Computed values

Task: estimate the r2SCAN result for Y<sub>5</sub>O<sub>7</sub> (yttrium oxide) [C2/m].
Answer: O-site bond distance averaged over the first neighbor shell 2.345 Å